Computed values

Calculations on tetragonal (P42/nmc) Hf0.25Zr0.75O2 with Y on 6.25% of the cation sites and compensating vacancies on 1.56% of the O sites (stress-free, one quasi-random Zr23Hf7Y2O63 cell) with r2SCAN (remark: not checked against measurements) yield a calculated band gap (counting any defect levels) of 4.6 eV.

Calculations on the gas-phase ligand exchange Ti(CH3)Cl3 + SiH2Cl2 → TiH(CH3)Cl2 + SiHCl3 with PW6B95-D3(BJ)//ωB97X-D3(BJ) (remark: not checked against measurements) yield an enthalpy barrier at 298 K with respect to the free reactants on the singlet potential energy surface of 106.1 kJ mol⁻¹.

With r²SCAN+rVV10, we obtain for a C atom (in C2H5; bonded to 2 H and C, and to Al of the surface) of the adsorbed product of the step ZnEt2 → ZnEt* + Et* on pristine AlN (10-10) facet (adsorbed at a surface density of 1.08 × 10¹⁴ per cm²) (remark: the product may have lower forms) a d(C–H) of 1.10 angstrom, a bond distance R(C–C) of 1.54 angstrom, a C(adsorbate)-Al(surface) bond distance of 2.01 angstrom and a z coordinate relative to the highest non-hydrogen atom of the slab without adsorbate of 2.1 angstrom.

Calculations on OH adsorbed on Ir(100) with rev-vdW-DF2 (remark: this method missed its lab check) yield a ΔE<sub>form</sub> (ref. H<sub>2</sub>O(g) and H<sub>2</sub>(g)) of -0.36 eV.